Computed values

| crystal | symmetry | case | theory | remark | result |
|---|---|---|---|---|---|
| WN (tungsten mononitride) | P6<sub>3</sub>mc | under 8 GPa | DFT (PBE) | - | electronic DOS in a window of about ±0.2 eV centered on the Fermi energy 0.670 states/eV per atom; Fermi-surface average of v<sub>F</sub> 4.015 10⁵ m/s |
| FeNbTe<sub>3</sub> | P2<sub>1</sub>/m | ISPIN = 1 | PBE+D3(BJ) | - | electronic DOS in a window of about ±0.2 eV centered on the Fermi energy 0.897 states/eV per atom; energy difference E − E(FM start) 265.5 meV per Fe atom |
| Mg<sub>4</sub>Pd | Ccce | - | r2SCAN meta-GGA | - | electronic DOS in a window of about ±0.2 eV centered on the Fermi energy 0.374 states/eV per atom |
| Hf<sub>2</sub>S<sub>2</sub>SeTe | P3m1 | +2.4% (0001) biaxial strain | DFT-LDA | doubtful | electronic DOS in a window of about ±0.2 eV centered on the Fermi energy 0.360 states/eV per atom |
| In<sub>3</sub>Sb | Pmm2 | -1.2% (100) biaxial strain | DFT (PBEsol) | doubtful | electronic DOS in a window of about ±0.2 eV centered on the Fermi energy 0.503 states/eV per atom; Fermi-surface average of v<sub>F</sub> 7.852 10⁵ m/s; E(ε) − E(0) 2.010 meV atom⁻¹ |
| D022 tantalum trialuminide | - | -1% strain applied along the [001] axis | r2SCAN meta-GGA | - | electronic DOS in a window of about ±0.2 eV centered on the Fermi energy 0.136 states/eV per atom |
| As<sub>2</sub>CoMnNa<sub>2</sub> | P-4m2 | +1.6% (110) biaxial strain | DFT (PBEsol) | doubtful | electronic DOS in a window of about ±0.2 eV centered on the Fermi energy 0.655 states/eV per atom; spin polarisation near the Fermi level 3.37 %; largest atomic spin magnetic moment 2.451 μ_B; E(ε) − E(0) 2.640 meV atom⁻¹; mean in-plane stress σ<sub>∥</sub> (positive = tensile) 1.498 GPa |
| IrMoO5 | Amm2 | +1.6% biaxial strain in the (001) plane | r2SCAN meta-GGA | - | electronic DOS in a window of about ±0.2 eV centered on the Fermi energy 0.261 states/eV per atom |
| BaMg<sub>2</sub>Pb | P4/mmm | - | r2SCAN meta-GGA | - | electronic DOS in a window of about ±0.2 eV centered on the Fermi energy 0.617 states/eV per atom; Fermi-surface average of v<sub>F</sub> 5.483 10⁵ m/s |
| Cu2TlTe2 | I4/mmm | +1% biaxial strain in the (001) plane | DFT (PBE) | - | electronic DOS in a window of about ±0.2 eV centered on the Fermi energy 0.363 states/eV per atom; E(ε) − E(0) 0.778 meV atom⁻¹; mean in-plane stress σ<sub>∥</sub> (positive = tensile) 0.524 GPa |
| hexagonal antiperovskite Ba<sub>3</sub>NNa | - | [0001], [1-100] shear strain component = +3% | DFT (PBEsol) | - | electronic DOS in a window of about ±0.2 eV centered on the Fermi energy 0.773 states/eV per atom; E(ε) − E(0) 0.119 meV atom⁻¹; σ<sub>shear</sub> 0.032 GPa |
| La2CuAl | P4/mmm | -1.5% uniaxial strain along [001] | DFT (PBE) | - | electronic DOS in a window of about ±0.2 eV centered on the Fermi energy 0.875 states/eV per atom; Fermi-surface average of v<sub>F</sub> 3.159 10⁵ m/s; E(ε) − E(0) 0.933 meV atom⁻¹; tension-positive uniaxial stress -0.697 GPa |